Computed values

Within SCAN, ordered Al0.25Ga0.75SF (P3m1) (remark: doubtful: it includes the strain energy of another functional's geometry) is found to have an excess enthalpy over a mechanical mixture of P3m1 GaSF and P3m1 AlSF of 0.508 meV per atom.